Calculated properties

TiGe2(111) contact on PrOI(001) by r2SCAN+rVV10 with HSE06 band edges (remark: this method failed a lab check: a barrier's change between two metals on one substrate; 4f levels left out) → electron barrier 1.82 eV, hole barrier 2.50 eV
TaN(100) contact to 1L-TiS3 by r2SCAN+rVV10 with HSE06 band edges (remark: the sheet didn't stay whole; this method failed a lab check: a barrier's change between two contacts, against spectra) → electron barrier 0.007 eV, hole barrier 1.108 eV
Ti5Si3 on Si(110), with segregated Ge by r2SCAN with HSE06 band edges (remark: this method failed its lab check) → electron barrier 0.31 eV, hole barrier 0.81 eV
Sn(100) on top of β-silicon nitride-structured Si3N4(10−10) by r2SCAN+rVV10 with HSE06 band edges → electron barrier 3.58 eV
P63/mmc Ta2GaC(0001) on Pnma Sr2Ge(100) by r2SCAN+rVV10 with HSE06 band edges (remark: this method failed a lab check: a barrier's change between two metals on one substrate) → electron barrier -0.03 eV, hole barrier 0.81 eV
a-TaO1.82N0.45/Si stack by r2SCAN with hybrid band edges (remark: a learned potential made the glass; this method failed its lab check) → electron barrier 0.423 eV, hole barrier 2.636 eV
Si→Sb substitution at the CoSi2(001)/Si(001) interface (7-fold coordination model), 1.69×10¹⁴ atoms/cm² by HSE06 (remark: a nearly equal site gives another shift; an idealized interface; the same calculation in r2SCAN failed its lab check) → electron barrier 0.64 eV, hole barrier 0.51 eV
CoAl/4H-SiC(0001) Schottky contact by r2SCAN with HSE06 band edges (remark: this method failed its lab check) → electron barrier 1.51 eV, hole barrier 1.63 eV
P63/mmc V2AlC(0001) on P4/nmm NdOBr(001) by r2SCAN+rVV10 with HSE06 band edges (remark: this method failed a lab check: a barrier's change between two metals on one substrate; 4f levels left out) → electron barrier 1.64 eV, hole barrier 3.86 eV
HfW2(111) contact on AlF3(0001) by r2SCAN+rVV10 with HSE06 band edges (remark: this method failed a lab check: a barrier's change between two metals on one substrate) → electron barrier 3.51 eV, hole barrier 7.24 eV
As in place of Si at the interface of CoSi2(001) on Si(001), with half a plane of Co, 1.69×10¹⁴ per cm² by HSE06 (remark: a nearly equal site gives another shift; an idealized interface; the same calculation in r2SCAN failed its lab check) → electron barrier 0.50 eV, hole barrier 0.66 eV
AuGa2/c-BN(001) Schottky contact by r2SCAN with HSE06 band edges (remark: this method failed its lab check) → electron barrier 3.90 eV, hole barrier 1.88 eV